DFT results

The (11-20) surface of TiNbMo (P3m1) (8.9 Å film) was studied in HSE06, where its work function equals 4.52 eV.

Within HSE06, the SnNi(10-11) surface (P6/mmm) (5.2 Å film) is found to have a work function of 4.41 eV.

the LaMg8(110) surface (I4/mmm) (20.3 Å film) was studied in HSE06, where its work function equals 3.34 eV.

the GaCu2Mn(110) surface (Fm-3m) (8.3 Å film) was studied in PBEsol, where its work function equals 4.58 eV.

the Hf4CN(100) surface (I41md) (3.8 Å film) was studied in BEEF-vdW, where its work function equals 3.93 eV.

the Fe2YGeP(100) surface (I4mm) (3.9 Å film) was studied in HSE06 (remark: doubtful), where its work function equals 3.83 eV.

Within PBEsol, the BiCuYb(10-10) surface (P63mc) (11.9 Å film) is found to have a work function of 4.22 eV.

Within LDA, the (100) surface of HfTa2Ge2 (P4/mbm) (6.9 Å film) is found to have a work function of 4.72 eV.

the Co2Sc7S2(010) surface (Imm2) (13.5 Å film) was studied in HSE12s, where its work function equals 3.66 eV.

The (010) surface of Bi3AsTe3 (P21/m) (10.8 Å film) was studied in r2SCAN, where its work function equals 4.59 eV.

Within r2SCAN, the Al2PtCa(11-20) surface (R3m) (8.6 Å film) is found to have a work function of 3.89 eV.

the ZnRhMg(001) surface (I4/mmm) (20.4 Å film) was studied in PBEsol, where its work function equals 3.83 eV.